When Al1 Cu1(110) (P4/mmm, #123) (7.9 Å film) is calculated with DFT-PBE, the DOS within ~0.2 eV of E_F is 0.344 states/eV per atom.